DFT results

Within DFT (r2SCAN), ZrRhSn (P-62c) is found to have a mass per unit volume of 9.12 g/cm3, a formation energy with respect to competing phases of -32 meV/atom, a cohesion energy of 5.64 eV per atom and a density of states at the Fermi energy of 0.40 per eV per atom.

Within r2SCAN+rVV10, tetragonal InAlS₂ (I4/mcm) is found to have a mass per unit volume of 3.76 g/cm3, a formation energy with respect to competing phases of 80 meV/atom and a cohesion energy of 4.07 eV per atom.

PtSi2 (Pnnm) was studied in DFT (r2SCAN), where its mass per unit volume equals 8.70 g/cm3, its formation energy with respect to competing phases equals 42 meV/atom, its cohesion energy equals 5.42 eV per atom and its density of states at the Fermi energy equals 0.33 per eV per atom.

Within DFT (r2SCAN), tetragonal CaLaNd₂Te₄ (P4/mmm) is found to have a mass per unit volume of 6.20 g/cm3, a formation energy with respect to competing phases of 24 meV/atom and a density of states at the Fermi energy of 0.49 per eV per atom.

rhombohedral Al₂B₃ (R3̄m) was studied in DFT (LDA), where its mass per unit volume equals 3.16 g/cm3, its formation energy with respect to competing phases equals 25 meV/atom and its density of states at the Fermi energy equals 0.17 per eV per atom.

tetragonal Bi₂Mn₂O₇ (I4̄2d) was studied in r2SCAN+U, where its mass per unit volume equals 8.03 g/cm3.

In experiments on CaS (oldhamite, Fm-3m), the density is 2.58 g/cm³ (specific gravity). B3 calcium sulfide was studied in vdW-DF3-opt2, where its mass per unit volume equals 1.97 g/cm3.

Within DFT (r2SCAN), cubic Li₄RhAu₆Si₆ (Im3̄m) is found to have a mass per unit volume of 9.31 g/cm3, a formation energy with respect to competing phases of 94 meV/atom, a cohesion energy of 3.84 eV per atom and a density of states at the Fermi energy of 0.22 per eV per atom.